Calculated properties

Task: estimate the rev-vdW-DF2 result for H2TeO4 (P212121) (remark: doubtful).
Answer: hole mass (harmonic mean over directions) 5.166 m_e

Q: What does r²SCAN give for tetragonal mercury cadmium telluride (HgCd4Te5) (I-4)?
A: The hole mass (harmonic mean over directions) is 0.161 m_e.

Q: What does PBE+D3(BJ) give for trigonal InGa7Se7S (P3m1) (shear strain of +2.25% between the [1-100] and [0001] directions)?
A: The hole mass (harmonic mean over directions) is 0.235 m_e, the energy relative to the unstrained cell is 0.350 meV/atom and the shear stress is 0.205 GPa.

Q: What does r2SCAN+D3(BJ) give for ReO3-type AlF3 (biaxially strained by -1% in the (001) plane) (remark: doubtful)?
A: The hole mass (harmonic mean over directions) is 2.256 m_e.

Q: What does GGA-PBEsol give for orthorhombic InAl3As3Sb (Ima2)?
A: The hole mass (harmonic mean over directions) is 0.197 m_e.

Q: What does vdW-DF-cx give for hexagonal GeSiC2 (P-6m2) (+1% uniaxial deformation along [0001], cell otherwise fixed)?
A: The hole mass (harmonic mean over directions) is 0.473 m_e.

Task: estimate the GGA-PBEsol result for Sc2InAlO6 (R3) (+2% biaxial strain in the (0001) plane, other dimensions held) (remark: doubtful).
Answer: hole mass (harmonic mean over directions) 1.728 m_e

Task: estimate the rev-vdW-DF2 result for orthorhombic SnPbSTe (Pmn2_1).
Answer: hole mass (harmonic mean over directions) 0.127 m_e

Task: estimate the optB88-vdW result for rhombohedral Al2TeSe (R3m).
Answer: hole mass (harmonic mean over directions) 0.350 m_e

Task: estimate the GGA-PBEsol result for tetragonal CSi7 (I-42m) (remark: doubtful: the gap is so narrow that the bands may be inverted).
Answer: hole mass (harmonic mean over directions) 0.283 m_e

Task: estimate the AM05 result for rhombohedral Hf3Si3N8 (R3).
Answer: hole mass (harmonic mean over directions) 1.474 m_e

Q: What does GGA-PBE give for Sc2GaAlSe6 (R3)?
A: The hole mass (harmonic mean over directions) is 0.357 m_e.

Q: What does GGA-PBEsol give for rhombohedral AgNCO (R3m)?
A: The hole mass (harmonic mean over directions) is 1.197 m_e.

Task: estimate the GGA-PBE result for orthorhombic ZnGeN2 (Pna21) (+1.2% biaxial strain in the (010) plane).
Answer: hole mass (harmonic mean over directions) 0.437 m_e, energy relative to the unstrained cell 3.349 meV/atom and mean in-plane stress, positive in tension 3.901 GPa

Q: What does r2SCAN+D3(BJ) give for InGa3Se3S (P3m1)?
A: The hole mass (harmonic mean over directions) is 0.336 m_e.

Q: What does rSCAN give for rhombohedral lanthanum lutetium aluminum oxide (LaLuAl2O6) (R32) ((0001)-plane biaxial strain: +2.4%, cell clamped out of plane)?
A: The hole mass (harmonic mean over directions) is 0.955 m_e.

Q: What does PBE+D3(BJ) give for Li8SnO6 (R-3) (+2% biaxial strain in the (10-10) plane) (remark: doubtful)?
A: The hole mass (harmonic mean over directions) is 1.849 m_e.

Q: What does GGA-PBE give for trigonal magnesium zinc oxide (MgZn3O4) (P3m1) (biaxially strained by -2.25% in the (10-10) plane)?
A: The hole mass (harmonic mean over directions) is 0.808 m_e, the energy relative to the unstrained cell is 7.287 meV/atom and the mean in-plane stress, positive in tension is -3.948 GPa.

Q: What does GGA-PBEsol give for karrooite (MgTi2O5) (Cmcm) ((100)-plane biaxial strain: +2%, cell clamped out of plane) (remark: doubtful)?
A: The hole mass (harmonic mean over directions) is 1.124 m_e.

Task: estimate the GGA-PBEsol result for tetragonal lanthanum scandium aluminum oxide (La2ScAlO6) (P4/mmm).
Answer: hole mass (harmonic mean over directions) 0.743 m_e

Q: What does GGA-PBE give for monoclinic MgGeO3 (C2/m) (biaxially strained by -1.5% in the (001) plane) (remark: doubtful)?
A: The hole mass (harmonic mean over directions) is 4.694 m_e.

Q: What does GLLB-SC give for orthorhombic lead hafnium oxide (PbHfO3) (Amm2) (biaxially strained by -1.2% in the (100) plane)?
A: The hole mass (harmonic mean over directions) is 0.670 m_e.

Q: What does GGA-PBEsol give for orthorhombic K2TiCl4Br2 (Imm2) (remark: doubtful)?
A: The hole mass (harmonic mean over directions) is 0.900 m_e.

Q: What does GGA-PBEsol give for tetragonal indium gallium phosphide (InGa4P5) (I-4m2)?
A: The hole mass (harmonic mean over directions) is 0.202 m_e.

Q: What does GGA-PBE give for monoclinic HfSiO4 (P2) (remark: doubtful)?
A: The hole mass (harmonic mean over directions) is 2.872 m_e.

Q: What does GGA-PBE give for Ge2Si3 (Cm)?
A: The hole mass (harmonic mean over directions) is 0.156 m_e.

Q: What does GGA-PBEsol give for rhombohedral indium aluminum oxide (InAl3O6) (R3) (biaxially strained by +1.6% in the (0001) plane) (remark: doubtful)?
A: The hole mass (harmonic mean over directions) is 2.788 m_e.

Task: estimate the r2SCAN+D3(BJ) result for monoclinic indium gallium aluminum arsenide (InGa2Al2As5) (Cm).
Answer: hole mass (harmonic mean over directions) 0.184 m_e

Q: What does GGA-PBEsol give for trigonal Ga6PAs5 (P3m1)?
A: The hole mass (harmonic mean over directions) is 0.092 m_e, the shear modulus (Hill average) is 44.91 GPa, the Young's modulus (Hill average) is 111.6 GPa, the elastic constant C11 is 139.7 GPa and the elastic constant C12 is 42.74 GPa.

Task: estimate the GGA-PBEsol result for perovskite RbMnF3 (Pm-3m) (+2% biaxial strain in the (001) plane) (remark: doubtful).
Answer: hole mass (harmonic mean over directions) 2.854 m_e

Task: estimate the GGA-PBEsol result for monoclinic cadmium hafnium tin oxide (Cd4HfSnO8) (P2/m) (under 2.5 GPa pressure) (remark: doubtful).
Answer: hole mass (harmonic mean over directions) 1.782 m_e

Q: What does r²SCAN give for rhombohedral LaYScAlO6 (R3) (biaxially strained by +2.4% in the (10-10) plane) (remark: doubtful)?
A: The hole mass (harmonic mean over directions) is 1.773 m_e.